Calculated properties

Q: What does HSE give for the (100) face of In2PAs [No. 31] (10.6 Å thick film)?
A: The calculated band gap is 1.53 eV.

Task: estimate the HISS result for the (11-20) face of ZnPd2Mg6 [No. 164] (9.2 Å thick film).
Answer: calculated band gap 0.00 eV

Task: estimate the HISS result for MnP-type vanadium monosulfide.
Answer: calculated band gap 0.00 eV

Q: What does HSE give for a film with its surfaces parallel to the (100) planes of Al3Sc2Ge2 (≈10-Å-thick layer with the outermost Al substituted by Ga, indices in the ordered crystal's lattice basis)?
A: The calculated band gap is 0.00 eV.

Q: What does HSE give for the (010) face of Al2Cu4Ni [No. 8] (8.9 Å thick film)?
A: The calculated band gap is 0.00 eV.

Q: What does HSE give for the (101) face of GaZnZr4 [No. 124] (4.1 Å thick film)?
A: The calculated band gap is 0.00 eV.

Task: estimate the HSE result for the (010) face of Al2PSb [No. 26] (14.2 Å thick film).
Answer: calculated band gap 1.10 eV

Task: estimate the HSE06+D3 result for Mo2S3Te [No. 12].
Answer: calculated band gap 1.15 eV

Q: What does MS-PBEl give for Sn4AuAg2 [No. 12]?
A: The calculated band gap is 0.00 eV.

Q: What does HSE give for the (101) face of SnGa6 [No. 125] (4.7 Å thick film)?
A: The calculated band gap is 0.00 eV.

Task: estimate the r²SCAN result for the (11-20) face of AuV4SiC2 [No. 187] (4.4 Å thick film).
Answer: calculated band gap 0.00 eV

Task: estimate the r²SCAN+D3(BJ) result for Ba4TeSe3S4 [No. 8].
Answer: calculated band gap 1.07 eV

Q: What does PBEsol+DMFT give for the (001) face of Ir2Fe [No. 12] (12.1 Å thick film) (remark: not the ground state)?
A: The calculated band gap is 0.00 eV.

Q: What does HSE give for the (11-20) face of EuRbS2 [No. 166] (4.1 Å thick film)?
A: The calculated band gap is 1.45 eV.

Q: What does HSE give for LiFeCl4 [I-4]?
A: The calculated band gap is 3.51 eV.

Task: estimate the vdW-DF3-opt2 result for a freestanding sheet of Hf3S4Se2 [No. 157] (layer count 2).
Answer: calculated band gap 0.91 eV